Calculated properties

compound	space group	case	functional	remark	result
RhSi	Pnma, no. 62	interstitial oxygen diffusion, at the highest saddle for diffusion along [010], O next to 2 Si	r2SCAN	rough, from a coarse k-mesh	defect relaxation volume 10.6 Å³
diamond cubic Si	Fd-3m, no. 227	substitutional arsenic impurity next to a substitutional carbon impurity, in its lowest form at each charge	HSE06	the pair may not be bound	relaxation volume for q = +1, EF at the VBM -21.5 Å³; Ω_rel for q = +1 with EF at the conduction-band minimum -24.3 Å³; rate of change of the formation energy with equibiaxial tensile strain in (001), charge +1, Fermi level at the top of the valence band 165 meV/%; lowest slope of formation energy vs. tensile strain among defect orientations, uniaxial stress along [110], charge +1, Fermi level at the valence band maximum 73 meV/%; upper limit over orientations of the formation energy vs. tensile strain slope, uniaxial stress along [110], charge +1, Fermi energy at the valence band edge 82 meV/%
β-Si3N4	-	silver interstitial, in its lowest form at each charge	HSE06	not checked against measurements	relaxation volume in charge state 0 4.9 Å³
α-quartz SiO2	-	nitrogen dopant on an oxygen site next to a vacancy on the oxygen sublattice, in the lowest form on its migration path	r2SCAN	a rival form or path lies close; not checked against measurements	relaxation volume for q = -1, EF at the VBM -1.8 Å³; Ω_rel for q = -1 with EF at the conduction-band minimum -16.7 Å³
bixbyite In2O3	Ia-3	Hg on In's site, in its lowest form at each charge	HSE06	not checked against measurements	relaxation volume for q = -1, EF at the VBM 7.0 Å³; Ω_rel for q = -1 with EF at the conduction-band minimum 1.0 Å³; (dE_f/dε_∥)_min over orientations, (001) biaxial strain, tension positive, q = -1, EF = E_VBM -82 meV/%; largest (most positive) strain derivative of the formation energy among defect orientations, (001) biaxial tension, charge state -1, Fermi level at the valence band maximum -67 meV/%; lowest slope of formation energy vs. tensile strain among defect orientations, uniaxial stress along [110], charge -1, Fermi level at the valence band maximum -33 meV/%; upper limit over orientations of the formation energy vs. tensile strain slope, uniaxial stress along [110], charge -1, Fermi energy at the valence band edge -12 meV/%
cubic diamond (C)	-	substitutional aluminum impurity, in its lowest form at each charge	HSE06	-	relaxation volume for q = +1, EF at the VBM 10.0 Å³; Ω_rel for q = +1 with EF at the conduction-band minimum 10.9 Å³; rate of change of the formation energy with equibiaxial tensile strain in (001), charge +1, Fermi level at the top of the valence band -519 meV/%; lowest slope of formation energy vs. tensile strain among defect orientations, uniaxial stress along [110], charge +1, Fermi level at the valence band maximum -287 meV/%; upper limit over orientations of the formation energy vs. tensile strain slope, uniaxial stress along [110], charge +1, Fermi energy at the valence band edge -227 meV/%
wurtzite AlN	P63mc	C on N's site, in its lowest form at each charge	DD-r²SCAN	not checked against measurements	relaxation volume for q = +1, EF at the VBM 4.8 Å³; Ω_rel for q = +1 with EF at the conduction-band minimum 11.8 Å³; rate of change of the formation energy with equibiaxial tensile strain in (001), charge +1, Fermi level at the top of the valence band -34 meV/%; lowest slope of formation energy vs. tensile strain among defect orientations, uniaxial stress along [100], charge +1, Fermi level at the valence band maximum -34 meV/%; upper limit over orientations of the formation energy vs. tensile strain slope, uniaxial stress along [100], charge +1, Fermi energy at the valence band edge 31 meV/%
CuAu-I ordered In0.5Ga0.5As	-	copper dopant on a gallium site, an ordered alloy, in its lowest form at each charge	DD-r²SCAN	not checked against measurements	relaxation volume for q = -1, EF at the VBM -5.8 Å³; Ω_rel for q = -1 with EF at the conduction-band minimum -21.7 Å³; rate of change of the formation energy with equibiaxial tensile strain in (001), charge -1, Fermi level at the top of the valence band 1 meV/%; strain derivative of the defect formation energy, dE_f/dε, for uniaxial tensile stress along [100] (tetragonal cell axes), q = -1, EF at the VBM 0 meV/%